Calculated properties

- α-cristobalite SiO2(101) slab bearing 4.9 fluorine atoms per square nanometer, recoil ejection of O from the surface, kick 50° from the outward normal at a random open azimuth to the O atom, which has 2 O-Si bonds to the surface and lies 1.42 Å below the highest atom, 1.63 nm² cell at 0 K, one trajectory after a recoil of 14.05 eV: r2SCAN molecular dynamics local moment μ_O (within atomic spheres, t = 136.83 fs) 1.57 μ_B, local moment μ_O (within atomic spheres, t = 163.83 fs) 1.57 μ_B
- initially bare TiN(100), then modified (N replaced by O: 2.8 per nm²), recoil ejection of O from the surface, kick along the outward normal to the O atom, which has 5 O-Ti bonds to the surface and lies 0.14 Å below the highest atom, 0.71 nm² cell at 0 K, one trajectory after a recoil of 9.485 eV: r2SCAN molecular dynamics local moment μ_O (within atomic spheres, t = 5.09 fs) 0.00 μ_B, local moment μ_O (within atomic spheres, t = 10.43 fs) 0.00 μ_B, local moment μ_O (within atomic spheres, t = 15.27 fs) 0.00 μ_B, local moment μ_O (within atomic spheres, t = 21.95 fs) 0.00 μ_B, local moment μ_O (within atomic spheres, t = 30.11 fs) 0.80 μ_B, local moment μ_O (within atomic spheres, t = 38.32 fs) 0.96 μ_B
- O-modified W(110) (4.7 O nm⁻² added to the bare surface), recoil ejection of O from the surface, kick along the outward normal to the O atom, which has 3 O-W bonds to the surface and lies 0.01 Å below the highest atom, 0.85 nm² cell at 0 K, one trajectory after a recoil of 7.779 eV: r2SCAN molecular dynamics local moment μ_O (within atomic spheres, t = 5.76 fs) 0.00 μ_B, local moment μ_O (within atomic spheres, t = 12.83 fs) 0.00 μ_B, local moment μ_O (within atomic spheres, t = 22.98 fs) 1.08 μ_B, local moment μ_O (within atomic spheres, t = 34.59 fs) 1.27 μ_B, local moment μ_O (within atomic spheres, t = 52.06 fs) 1.39 μ_B
- bare monoclinic ZrO2(-111), recoil ejection of O from the surface, kick along the outward normal to the O atom, which has 3 O-Zr bonds to the surface and lies 0.45 Å below the highest atom, 1.33 nm² cell at 0 K, one trajectory after a recoil of 10.53 eV: r2SCAN molecular dynamics local moment μ_O (within atomic spheres, t = 56.19 fs) 1.25 μ_B, local moment μ_O (within atomic spheres, t = 70.68 fs) 1.28 μ_B
- bare rutile SnO2(110), recoil ejection of O from the surface, kick along the outward normal to the O atom, which has 2 O-Sn bonds to the surface and is outermost, 1.29 nm² cell at 0 K, one trajectory after a recoil of 6.169 eV: r2SCAN molecular dynamics local moment μ_O (within atomic spheres, t = 6.53 fs) 0.00 μ_B, local moment μ_O (within atomic spheres, t = 14.99 fs) 0.98 μ_B, local moment μ_O (within atomic spheres, t = 26.75 fs) 1.22 μ_B, local moment μ_O (within atomic spheres, t = 40.36 fs) 1.38 μ_B, local moment μ_O (within atomic spheres, t = 61.36 fs) 1.51 μ_B